Computed values

Ba₃SrSnS₅ (Cm, No. 8)
functional: DFT-LDA
remark: doubtful: the cell and its end members may not have kept one structure
energy of mixing from Sr4SnS5 and Ba4SnS5 in the I4/m structure: 7.031 meV/atom